Calculated properties

Fe5Co (Cmmm), on the lattice of Fe5Ir by rev-vdW-DF2 => D(E) averaged from about 0.2 eV below to about 0.2 eV above E$_F$ 0.588 states/eV per atom, spin polarisation of the electronic states near the Fermi level -6.80 %, maximum local spin moment 2.590 μB
Ta$_2$S$_5$ (Cmmm, No. 65) by DFT-r2SCAN => D(E) averaged from about 0.2 eV below to about 0.2 eV above E$_F$ 0.503 states/eV per atom
GaAu$_4$Hf (Cmmm, No. 65) by HSE03 => D(E) averaged from about 0.2 eV below to about 0.2 eV above E$_F$ 0.197 states/eV per atom
SnZn$_2$La$_2$ (Immm, No. 71) by HISS+SOC => D(E) averaged from about 0.2 eV below to about 0.2 eV above E$_F$ 0.708 states/eV per atom
Ta$_6$O (C2/m, No. 12), -2.4% isotropic strain within the (001) plane by HSE12s+SOC => D(E) averaged from about 0.2 eV below to about 0.2 eV above E$_F$ 0.394 states/eV per atom, energy difference ΔE with respect to the unstrained lattice 23.54 meV/atom, avg. in-plane stress (+ = tension) -10.04 GPa
ZrLiSe$_2$ (P$\bar{3}$m1, No. 164), [0001] axis strained uniaxially by +1.5% by DFT-r2SCAN => D(E) averaged from about 0.2 eV below to about 0.2 eV above E$_F$ 0.405 states/eV per atom, average Fermi velocity 5.161 10⁵ m/s, energy difference ΔE with respect to the unstrained lattice 1.203 meV/atom, uniaxial normal stress (compression negative) 1.256 GPa
GaRuAl (Cmcm, No. 63), with the lattice vectors of MgRuGa by WC (remark: doubtful: the average over energy may be far from the value at the Fermi level itself, and can even change the other way) => D(E) averaged from about 0.2 eV below to about 0.2 eV above E$_F$ 0.385 states/eV per atom
SnSi2Ge3 (P3m1) by DFT-r2SCAN => D(E) averaged from about 0.2 eV below to about 0.2 eV above E$_F$ 0.024 states/eV per atom